{"formula": "gas-phase reaction Cu(acac) + SiH2Cl2 → CuH(SiHCl2)(acac)", "case": "acac: acetylacetonate", "xc": "r2SCAN-D4//ωB97X-D3(BJ)", "remark": "the same calculation in ωB97M-V missed its lab check on activation energies; a lower saddle may exist", "activation enthalpy ΔH‡ at 298 K for the triplet pathway from isolated reactants [kJ mol⁻¹]": 147.4}
{"formula": "the gas-phase abstraction Rh(EtCp)(cod) + H → Rh(cyclo[CH2CH2CHCHCH2CHCHCH])(EtCp) + H2", "case": "cod: 1,5-cyclooctadiene", "xc": "r2SCAN-D4//ωB97X-D3(BJ)", "remark": "the same calculation in ωB97M-V missed its lab check on activation energies", "Δ‡H at 298 K (doublet PES, referenced to separated reactants) [kJ mol⁻¹]": -19.4}
{"formula": "reaction of HfCl3I with HI to form HfCl2I2 and HCl in the gas phase", "xc": "ωB97M-V//ωB97X-D3(BJ)", "remark": "this method missed its lab check on activation energies", "enthalpy of the singlet transition state relative to the separated reactants at 298 K [kJ mol⁻¹]": 42.3}
{"formula": "the gas-phase protolysis Ru(acac)3 + HI → Ru(acac)2I + Hacac", "case": "Hacac: acetylacetone (enol), acac: acetylacetonate", "xc": "r2SCAN-D4//ωB97X-D3(BJ)", "remark": "the same calculation in ωB97M-V missed its lab check on activation energies", "Δ‡H at 298 K (doublet PES, referenced to separated reactants) [kJ mol⁻¹]": 54.2}